Simulation summary

Q: What does RPBE give for an O vacancy near the interface of amorphous Al2O3 on amorphous InGaZn4O7 (1.4 Å into the amorphous InGaZn4O7 from interface 2, total charge 0, reaction: the O vacancy + H2 → 2 H on its cations) (remark: one path at one site in one model; the reactants have a lower arrangement; not checked against measurements)?
A: The E_a,fwd is 0.83 eV and the energy of reaction (final minus initial state) is -0.32 eV.

Q: What does RPBE//rev-vdW-DF2 give for the cyclo-C(CH3)CH2CH2CH2CH2 adsorption structure on Ru(0001) (remark: the same calculation in rev-vdW-DF2 missed its lab check)?
A: The E_f (vs. CH4(g), H2(g)) is 6.36 eV.

Task: estimate the LAK ΔSCF on r2SCAN geometries result for an In atom (neighbours O at 2.12, 2.15, 2.19, 2.20 and 2.35 Å; H at 1.97 Å; nearest metal Ga at 3.02 Å; 1.97 Å from the defect) at an O vacancy holding two H (charge 0; as two H on metals; the missing O was bonded to 1 In and 2 Ga; nearest metals Ga at 1.9 Å, In at 2.4 Å, In at 3.1 Å, Ga at 3.3 Å and Ga at 3.4 Å) in amorphous In-Ga oxide (In:Ga = 1:2) (remark: not checked against measurements; a learned potential made the glass; includes a lasting rearrangement of the glass).
Answer: indium 3d core-level binding energy minus its mean value in the film without defects -0.51 eV

Q: What does ωB97X-D3(BJ) give for gaseous RhF6 (name: rhodium hexafluoride)?
A: The r(Rh-F) (center to ligand) is 1.812 Å, the smallest F–Rh–F bond angle is 90 deg and the maximum F-Rh-F angle is 180 deg.

Task: estimate the r2SCAN-D4/SMD//B3LYP-D4 with no outer waters result for the aqueous equilibrium [WO3(O2)]²⁻ + H2O2 ⇌ [WO(O2)2(OH)2]²⁻ (ligand, in any protonation state: peroxide) (remark: not checked against measurements, and ωB97M-V/SMD's mean absolute error on binding constants is 8.1 log units).
Answer: log_10 K (25 °C) 4.3

Q: What does ωB97X-D3(BJ) give for the gas-phase ligand exchange Ru(C2H5)Cp(CO)2 + SiH2Cl2 → RuHCp(CO)2 + SiHCl2CH2CH3?
A: The S(products) − S(reactants) at 298 K and 1 bar is 7.6 J/(mol K) and the zero-point vibrational energy contribution to the heat of reaction is -0.4 kJ mol⁻¹.

Q: What does rev-vdW-DF2//r2SCAN+rVV10 give for the etch reaction ZnO(s) + 2 Hacnac(g) → Zn(acnac)2(g) + H2O(g) (acnac = 4-iminopent-2-en-2-olate) of bulk ZnO (P63mc) (remark: only r2SCAN+rVV10 has a lab check's verdict)?
A: The overall ΔE per removed atom is 0.39 eV.

Task: estimate the DD-PBE0 on HSE06 geometries result for a substitutional copper impurity at the titanium site in rutile (titania) (charge 0, spin 3/2, about C1 symmetry, nucleus: Ti with 6 O at 1.81 to 2.14 Å, 3.06 Å from the atom with the most spin) (remark: hardly checked against measurements for such a metal; a lower, rearranged state exists).
Answer: isotropic HFCC of titanium-47 1.14 MHz and ⁴⁷Ti anisotropic hyperfine coupling b (A∥ = a + 2b) -0.12 MHz

Task: estimate the ωB97X-D3(BJ) result for gaseous Mo(OMe)4⁺ (doublet, cation of: tetramethoxomolybdenum).
Answer: Mo Hirshfeld charge 1.03 e, min. Hirshfeld charge, single OCH3 ligand -0.03 e, most positive Hirshfeld (stockholder) charge on a coordinated methoxy group 0.01 e, Hirshfeld spin population ρ_spin(Mo) 0.77, minimum Hirshfeld spin population on a single methoxide ligand 0.04 and highest sum of Hirshfeld atomic spin populations over one methoxido ligand 0.09

Q: What does transition-state theory on r2SCAN+rVV10 give for one Kr atom in amorphous SiBCN containing 8 atomic percent hydrogen (modeled as Si28B24N54C8H10) (bottleneck site of one cell, centred 1.6 Å from the nearest atom of the original gas-free glass, encircled by 4 Si, 3 B and 7 N ring atoms, nearest contact krypton to boron at 2.17 Å) (remark: not checked against measurements; the glass is a bond-switching model; may hold only below about 10^5 Pa; uncertain by an order of magnitude or more; a real film may be far more permeable)?
A: The log10 permeability coefficient (mol m⁻¹ s⁻¹ Pa⁻¹) for that cell at 25 °C, dilute gas is -112.2.

Task: estimate the ωB97M-V without VV10//ωB97X-D3(BJ) result for gaseous Ru(CO)(CNMe) (name: carbonyl(methyl isocyanide)ruthenium) (remark: not checked against measurements; a ground state's spin is unsure).
Answer: static isotropic electronic polarizability α_iso 14.6 Å^3

Task: estimate the r²SCAN result for an O atom (bonded to 1 In, 1 Ga and 1 Zn; 3.64 Å from the defect) at interstitial H (charge -1; as H on metal; nearest metals Zn at 1.7 Å, Zn at 1.7 Å, Ga at 2.8 Å, Ga at 3.0 Å and Ga at 3.4 Å) in amorphous In-Ga-Zn oxide (In:Ga:Zn = 1:3:2) (remark: such values missed their lab check; a learned potential made the glass; usually not the lowest form at this charge).
Answer: ¹⁷O NMR quadrupolar coupling parameter C_Q 4.52 MHz and EFG asymmetry parameter η 0.12

Q: What does HSE06 give for interstitial Ir in monoclinic HfO2 (P21/c) (net spin 1 μB at charge 0 and 0 μB at charge -1, in a metastable form at charge 0) (remark: one charge is never the lowest (negative U); the host also self-traps holes; such barriers missed their lab check, and real ones can be far lower)?
A: The Marcus barrier for valence-band hole capture by the -1 charge state is 1.25 eV.

Task: estimate the rev-vdW-DF2//r2SCAN+rVV10 result for the etch step (*C)3SiH + HF(g) + HF(g) → (*C)3SiF + HF(g) + H2(g) (HF replacing H, with a second HF as the proton's relay) on 4H-SiC(0001), with one H on each top Si atom (0.98 nm² cell) (remark: r2SCAN+rVV10 missed its lab check on barriers; on the hexagonally stacked one of this polytype's two terraces).
Answer: activation barrier relative to the adsorbed reactants 1.45 eV, TS energy relative to isolated reactants 1.01 eV and activation energy of the reverse reaction starting from the adsorbed products 2.55 eV

Q: What does r²SCAN give for Si substituting for W at the coincidence interface of tetragonal WSi2(110) with Ta-terminated WC-type TaN(0001) (one antisite atom per 0.71 nm², 4:9 coincidence of surface cells, 0.2° rotation, TaN strained by 3.1% and 2.3%) (remark: not checked against measurements; an idealized interface, with no sites tried inside the TaN)?
A: The energy change on moving the solute from a substitutional site in bulk WSi2 to the most stable segregation site is -4.08 eV.

Q: What does PBEsol on r2SCAN geometries give for an added Ru atom in a-HfO2 (q = +3, midgap Fermi level, mean over the most stable site in each supercell) (remark: not checked against measurements; a learned potential made the glass)?
A: The insertion energy relative to bulk Ru is 3.44 eV and the dissolution energy with respect to a free Ru atom is -4.33 eV.